Calculated properties

Y3NiRh2 in No. 123
functional: r²SCAN
colour CIELAB (L*): 71
colour CIELAB (a*): 7
colour CIELAB (b*): 6
colour CIELAB (C*): 10

filled skutterudite PrOs4P12
functional: r²SCAN
colour CIELAB (L*): 71
colour CIELAB (a*): 3
colour CIELAB (b*): 0.00
colour CIELAB (C*): 3

La2MgNiBi in P4/mmm
functional: r²SCAN+rVV10
colour CIELAB (L*): 76
colour CIELAB (a*): -1
colour CIELAB (b*): 0.00
colour CIELAB (C*): 1

LaPtZnAl2 in No. 129
functional: r²SCAN
colour CIELAB (L*): 79
colour CIELAB (a*): 0.00
colour CIELAB (b*): 5
colour CIELAB (C*): 5

Ba2InGa2Sb4 in C2/m
functional: r²SCAN+rVV10
colour CIELAB (L*): 74
colour CIELAB (a*): -2
colour CIELAB (b*): -1
colour CIELAB (C*): 2

Ca2RhAu3Ga4 in No. 115
functional: r²SCAN
colour CIELAB (L*): 85
colour CIELAB (a*): -1
colour CIELAB (b*): 10
colour CIELAB (C*): 10

Sr2Rh3IrGe4 in No. 115
functional: r²SCAN
colour CIELAB (L*): 71
colour CIELAB (a*): 4
colour CIELAB (b*): -2
colour CIELAB (C*): 4

La2Pt2Au3 in No. 12
functional: r²SCAN
colour CIELAB (L*): 73
colour CIELAB (a*): 0.00
colour CIELAB (b*): -2
colour CIELAB (C*): 2

InGa5As4 in No. 160
functional: r²SCAN+rVV10
colour CIELAB (L*): 67
colour CIELAB (a*): -2
colour CIELAB (b*): -7
colour CIELAB (C*): 7

SrMgIn2 in No. 63
functional: r²SCAN
colour CIELAB (L*): 81
colour CIELAB (a*): 2
colour CIELAB (b*): -3
colour CIELAB (C*): 3

Zr3NiIr2GaAl2 in Amm2
functional: r²SCAN
colour CIELAB (L*): 79
colour CIELAB (a*): -4
colour CIELAB (b*): 2
colour CIELAB (C*): 4

Ni5GeP in No. 123
functional: r²SCAN
colour CIELAB (L*): 81
colour CIELAB (a*): -1
colour CIELAB (b*): 5
colour CIELAB (C*): 5

Sr6PdZn5 in Cmmm
functional: r²SCAN
colour CIELAB (L*): 76
colour CIELAB (a*): 1
colour CIELAB (b*): -2
colour CIELAB (C*): 2

CaLa2MgNi in No. 123
functional: r²SCAN
colour CIELAB (L*): 81
colour CIELAB (a*): -4
colour CIELAB (b*): 9
colour CIELAB (C*): 10

Ruddlesden-Popper Sr2FeO4
functional: r²SCAN+U
colour CIELAB (L*): 50
colour CIELAB (a*): -3
colour CIELAB (b*): -10
colour CIELAB (C*): 10

HfCoRh2 in No. 123
functional: r²SCAN
colour CIELAB (L*): 77
colour CIELAB (a*): -1
colour CIELAB (b*): -5
colour CIELAB (C*): 5

LaMgAgGe2 in No. 119
functional: r²SCAN
colour CIELAB (L*): 76
colour CIELAB (a*): -2
colour CIELAB (b*): 0.00
colour CIELAB (C*): 2

Y2IrB10 in No. 55
functional: r²SCAN
colour CIELAB (L*): 66
colour CIELAB (a*): -2
colour CIELAB (b*): 1
colour CIELAB (C*): 2

Sr4Mg3Ag2 in No. 12
functional: r²SCAN
colour CIELAB (L*): 87
colour CIELAB (a*): -1
colour CIELAB (b*): 6
colour CIELAB (C*): 6

LaMgNiSi2 in No. 119
functional: r²SCAN
colour CIELAB (L*): 73
colour CIELAB (a*): 2
colour CIELAB (b*): 0.00
colour CIELAB (C*): 2

Y2ScAl3 in No. 123
functional: r²SCAN
colour CIELAB (L*): 82
colour CIELAB (a*): -2
colour CIELAB (b*): 3
colour CIELAB (C*): 4

CaYZnAl in No. 99
functional: r²SCAN
colour CIELAB (L*): 79
colour CIELAB (a*): 0.00
colour CIELAB (b*): -2
colour CIELAB (C*): 2

Ti2PdAu in P4/mmm
functional: r²SCAN
colour CIELAB (L*): 76
colour CIELAB (a*): 3
colour CIELAB (b*): 2
colour CIELAB (C*): 3

VRhH in No. 123
functional: r²SCAN
colour CIELAB (L*): 83
colour CIELAB (a*): 1
colour CIELAB (b*): -2
colour CIELAB (C*): 2

Zr3RuN in No. 63
functional: r²SCAN
colour CIELAB (L*): 76
colour CIELAB (a*): 2
colour CIELAB (b*): 1
colour CIELAB (C*): 2

Ce6Mg23Si in No. 225
functional: r²SCAN
colour CIELAB (L*): 81
colour CIELAB (a*): 2
colour CIELAB (b*): -4
colour CIELAB (C*): 4

SrMg6In2 in No. 123
functional: r²SCAN
colour CIELAB (L*): 89
colour CIELAB (a*): 1
colour CIELAB (b*): 1
colour CIELAB (C*): 2

Sr3LaZn4 in No. 123
functional: r²SCAN
colour CIELAB (L*): 83
colour CIELAB (a*): -3
colour CIELAB (b*): 1
colour CIELAB (C*): 3

Ag2Au3Zn7 in No. 10
functional: r²SCAN
colour CIELAB (L*): 87
colour CIELAB (a*): 0.00
colour CIELAB (b*): 1
colour CIELAB (C*): 1

La2Rh3AgSn4 in No. 115
functional: r²SCAN
colour CIELAB (L*): 74
colour CIELAB (a*): -4
colour CIELAB (b*): 10
colour CIELAB (C*): 11

Sc4RhZn2Al in No. 166
functional: r²SCAN
colour CIELAB (L*): 76
colour CIELAB (a*): 2
colour CIELAB (b*): 5
colour CIELAB (C*): 6

SrNiPdAs2 in No. 129
functional: r²SCAN
colour CIELAB (L*): 73
colour CIELAB (a*): 1
colour CIELAB (b*): 17
colour CIELAB (C*): 17